DFT results

RPBE//rev-vdW-DF2 gives the reaction cyclo[C(CH2CH3)CH2CH2CH2CH2]* → cyclo[C(CH2CH3)CH2CH2CH2CH]* + H* on Ni/Si-terminated NiSi(010) (axes b < a < c) an intrinsic activation energy of the surface step, from the adsorbed reactant of 1.18 eV.
transition-state theory on PBE0-D3(BJ) gives the gas-phase reaction Be(NEt2)2 → BeH(NEt2) + EtN=CHMe (remark: not checked against measurements; the saddle lies below the separated products) a log10 of the HPL rate constant k∞ in s⁻¹ at 200 °C of -5.2, a log10 of the HPL rate constant k∞ in s⁻¹ at 300 °C of -2.0 and a log10 of the HPL rate constant k∞ in s⁻¹ at 400 °C of 0.2.
ωB97M-V//ωB97X-D3(BJ) predicts that the gas-phase dissociation ScH(OMe)2⁺ → ScH(OMe) + OCH3⁺ (rearranged) (remark: not checked against measurements) has a fragmentation energy at 0 K of 3.47 eV.
rev-vdW-DF2//r2SCAN+rVV10 gives the reaction W(CO)5* → W(CO)4* + CO* (further dissociation; following W(CO)6 → W(CO)5* + CO*; the grafted W is bonded to four Ru of the surface) on clean ruthenium (0001) surface (1.01 nm² surface cell) (remark: not checked against measurements; the initial surface has a lower form) a reaction energy ΔE of -0.28 eV.
RPBE//r2SCAN+rVV10 predicts that the etch step (*Si)GeCl3 + Cl(g) → *Si• + GeCl4(g) (Cl• breaking the last Ge-Si back bond, from the Ge side) on Si(111), with one H on each top Si atom (1.15 nm² cell) (remark: r2SCAN+rVV10 missed its lab check on barriers; its electronic state is in doubt; semilocal DFT tends to lower or remove radicals' barriers; the saddle covers only a later part of the step) has a reaction barrier with respect to the path's starting point of 0.08 eV and an overall energy barrier, desorption included (largest energy rise from any state to any later state) of 0.08 eV.
transition-state theory on HSE06-D3(BJ)//r2SCAN+rVV10 gives the reaction [C4H11O3Si]* + Ru(tmm)(CO)3 → [C4H11O3Si]Ru(tmm)(CO)2* + CO (Ru(tmm)(CO)3 = tricarbonyl(trimethylenemethane)ruthenium) at a full inhibitor layer of butyltrihydroxysilane (bound by Si(nBu)(OH)3 → SiC4H11O3* + H*; 2.8 per nm²), less one molecule per cell, on amorphous SiO₂ with a methylated surface, used as a model of SiOCH, having 2.8 Si-CH₃ and 1.4 OH per square nanometer (1.45 nm² supercell, gas pressure 10 Pa) (remark: not checked against measurements; an unconfirmed saddle; one patch of a glass that a learned potential made; the slab may have a lower form; with estimated vibrations) a log₁₀ of the net reaction rate per surface site (s⁻¹) at 150 °C, side reactions ignored of -16.2, a log₁₀ of the net reaction rate per surface site (s⁻¹) at 250 °C, side reactions ignored of -13.2 and a log₁₀ of the net reaction rate per surface site (s⁻¹) at 350 °C, side reactions ignored of -11.1.
detailed balance with unit sticking on optB88-vdW//rev-vdW-DF2 gives IrF6 adsorbed on Ir(211) (remark: the same calculation in rev-vdW-DF2 missed its lab check on binding energies; some starts fell apart, so it may be short-lived) a log10 k_des (s⁻¹) at 200 °C of -15.7, a log10 k_des (s⁻¹) at 300 °C of -10.2 and a log10 k_des (s⁻¹) at 400 °C of -6.3.
HSE06 on r2SCAN+rVV10 geometries gives polar orthorhombic (Pca21) ZrO2 with Ni on 6.25% of the cation sites and compensating vacancies on 3.12% of the O sites (stress-free, one quasi-random Zr30Ni2O62 cell, uniform polarization reversal through the tetragonal structure) a theoretical band gap (at the transition state) of 4.48 eV.
scalar-relativistic r2SCAN predicts that an isolated neutral C–Ne atom pair (lowest-energy electronic solution found) has an E_HOMO at R = 2.2 Å of -6.37 eV and an E_HOMO at R = 2.4 Å of -6.46 eV.
r²SCAN predicts that an O atom (bonded to 1 Ga and 3 Zn; to 1 Ga and 2 Zn without the defect; 3.69 Å from the defect) at an O vacancy (charge +2; the missing O was bonded to 1 Ga and 2 Zn; nearest metals Zn at 2.6 Å, Zn at 2.8 Å, Zn at 2.9 Å, Ga at 2.9 Å and Ga at 3.5 Å) in InGaZnO₄ with an amorphous structure (remark: not checked against measurements; a learned potential made the glass; without the cell's charged background, about 0.2 eV higher per unit of positive charge; with the core hole its sign may differ) has an O 1s binding energy shift in the initial-state approximation, relative to the O mean in the pristine film of 0.60 eV and an initial-state contribution to the O 1s binding energy shift, referenced to the same atom with no defect present of 0.23 eV.
PBE0-D3(BJ)//ωB97X-D3(BJ) gives electron-attachment-induced CO loss from gas-phase Fe(CO)₃(NH₃) giving Fe(CO)₂(NH₃)⁻ (remark: not checked against measurements; a ground state's spin is unsure) a 0 K thermochemical threshold energy of 1.15 eV.
B2GP-PLYP-D3(BJ)//ωB97X-D3(BJ) gives gaseous Zr(MeCp)2Me(OMe) (name: methoxo(methyl)bis(methylcyclopentadienyl)zirconium) (remark: not checked against measurements) a vertical ionization potential of 7.77 eV and an adiabatic ionization potential of 7.30 eV.
r²SCAN predicts that a Zn atom (bonded to 5 O; 3.73 Å from the defect) at interstitial H (charge -1; as H on metal; nearest metals Ga at 1.7 Å, Zn at 1.7 Å, In at 3.0 Å, Ga at 3.0 Å and In at 3.2 Å) in amorphous In-Ga-Zn oxide (In:Ga:Zn = 2:2:1) (remark: such values missed their lab check; a learned potential made the glass; usually not the lowest form at this charge; includes a lasting rearrangement of the glass) has a nuclear quadrupole coupling constant C_Q of ⁶⁷Zn of 30.3 MHz and an EFG asymmetry parameter η of 0.15.
r²SCAN gives the scandium-hydrogen pair (Sc_Al–Hᵢ) in wurtzite aluminum nitride (charge -1, Cs symmetry, local vibrational mode: the highest of 3, mainly a stretch of Sc-H) a ν_harm of 1768 1/cm and a harmonic frequency with the defect's H replaced by D of 1265 1/cm.
ωB97M-V/SMD//B3LYP-D4 with 12 explicit outer waters plus a DLPNO-CCSD(T) correction found without them predicts that the aqueous complexation of [Al(H₂O)₆]³⁺ with the dianion C₂O₄²⁻ yielding [Al(C₂O₄)(H₂O)₄]⁺ plus 2 H₂O (ligand, in any protonation state: oxalate) (remark: the same calculation in ωB97M-V/SMD missed its lab check; the method's mean absolute error on like measurements is 2.3 log units) has a log stability constant (log₁₀ K) at 25 °C of 13.9.
r2SCAN on HSE06 geometries gives zinc on the silicon site in 4H-silicon carbide (4H polytype, charge 0, spin 1, on the hexagonal site of Si, about Cs symmetry, nucleus: Zn with 4 C at 1.96 to 2.12 Å, part of the defect, 2.12 Å from the atom with the most spin) (remark: the isotropic part lacks core polarization) an isotropic part of the zinc-67 hyperfine coupling of -35.4 MHz and an axial component (A∥ − A_iso)/2 of the ⁶⁷Zn hyperfine tensor of -5.47 MHz.
PBEsol ΔSCF on r2SCAN+rVV10 geometries gives a surface O atom (bonded to 2 Al, and to Hf of the adsorbate; 2.1 Å below the adsorbate-free surface's top heavy atom) beside intact adsorbed HfCl4 on F-terminated amorphous Al₂O₃ (7.2 F nm⁻²) (at a coverage of 0.90/nm²) (remark: its lab check passed, but had no case like this; one small patch, and a learned potential made the glass; the surface is metastable, as it has a lower form; at best metastable, as a reacted form is lower) an O 1s core-electron binding energy (CEBE) from the adsorbate-free substrate's vacuum level on a scale anchored to one measured line of 537.51 eV and an O 1s chemical shift referenced to the substrate's own O 1s line of -0.23 eV.
scalar-relativistic r2SCAN predicts that an isolated neutral Be–Mo atom pair (lowest-energy electronic solution found) has an excitation energy from the lowest to the next electron configuration found at 1.5 Å of 0.18 eV, an excitation energy from the lowest to the next electron configuration found at 1.6 Å of 0.10 eV, an excitation energy from the lowest to the next electron configuration found at 1.8 Å of 0.23 eV, an excitation energy from the lowest to the next electron configuration found at 2 Å of 0.32 eV and an excitation energy from the lowest to the next electron configuration found at 2.2 Å of 0.76 eV.
harmonic transition-state theory on optB88-vdW//rev-vdW-DF2 predicts that the CH₃CCHC(CH₂)O* + O* → CH₂CCHC(CH₂)O* + OH* step on the (110) surface of Mo (remark: the same calculation in rev-vdW-DF2 missed its lab check on barriers) has a log10 k_fwd (s⁻¹ per site, unit coverages) at 200 °C of -2.6, a log10 k_fwd (s⁻¹ per site, unit coverages) at 300 °C of 0.1, a log10 k_fwd (s⁻¹ per site, unit coverages) at 400 °C of 2.0 and a log10 of the reverse rate coefficient in s⁻¹ per surface site at 300 °C, for unit coverages of the reacting species of 8.1.
rev-vdW-DF2//r2SCAN+rVV10 predicts that the reaction [C5H13O2Si]* + Ru(tmm)(CO)3 → [C5H13O2Si]Ru(tmm)(CO)2* + CO (Ru(tmm)(CO)3 = tricarbonyl(trimethylenemethane)ruthenium) at a full inhibitor layer of trimethoxy(propyl)silane (bound by Si(nPr)(OMe)3 + H* → SiC5H13O2* + CH4O; 2.0 per nm²) on amorphous WO3 with 4.1 OH per nm² (a model of tungsten's native oxide) (1.46 nm² cell) (remark: not checked against measurements; one patch of a glass that a learned potential made) has an energy change of reaction from isolated reactants to adsorbed products of 1.02 eV and an overall reaction energy, separated reactants to separated products of 1.25 eV.
HSE06 + Boltzmann transport with a constant relaxation time predicts that Pd13Tl9 (P-3m1) (r2SCAN structure) (remark: the same calculation in r2SCAN missed its lab check on Hall coefficients for a constant mean free path; a component's sign depends on the scattering that is assumed) has an initial slope dρ_H/dB of the ordinary Hall resistivity for B ∥ a at 295 K (negative if electron-like) of -6.05 ×10⁻¹⁰ m³/C, an ordinary weak-field Hall coefficient at 295 K with the field along the c axis (negative for electron-like carriers) of -0.729 ×10⁻¹⁰ m³/C and a direction-averaged ordinary low-field Hall coefficient RH at 295 K (negative for electrons) of -4.27 ×10⁻¹⁰ m³/C.
r2SCAN with semicore states gives the 96 O atoms in amorphous In-Ga-Zn-O (In:Ga:Zn = 3:1:2) (quenched structure 7, no defects) (remark: such values missed their lab check; a learned potential made the glass) an overall mean magnitude of the ¹⁷O NMR quadrupolar coupling C_Q of 3.06 MHz, a mean absolute ¹⁷O C_Q of the 29 OM3 sites (M = metal) of 4.25 MHz and a mean absolute ¹⁷O C_Q of the 67 OM4 sites (M = metal) of 2.55 MHz.
rev-vdW-DF2 predicts that Magnéli phase V5O9 (P-1) (remark: open d shells are described poorly without a U; only collinear orders in a small cell were searched) has a net magnetic moment per f.u. of 7 μ_B and a maximum local magnetic moment of 1.48 μ_B.
r²SCAN gives an O atom (bonded to 1 In, 1 Ga and 2 Zn; 3.50 Å from the defect) at an O vacancy (charge +2; the missing O was bonded to 2 In and 2 Zn; nearest metals In at 2.2 Å, Zn at 2.2 Å, Zn at 2.2 Å, In at 2.3 Å and Zn at 3.6 Å) in amorphous In-Ga-Zn-O (In:Ga:Zn = 5:1:6) (remark: not checked against measurements; a learned potential made the glass; includes a lasting rearrangement of the glass; without the cell's charged background, about 0.2 eV higher per unit of positive charge; with the core hole its sign may differ) an O 1s binding energy shift in the initial-state approximation, relative to the O mean in the pristine film of 0.41 eV and an initial-state contribution to the O 1s binding energy shift, referenced to the same atom with no defect present of -0.13 eV.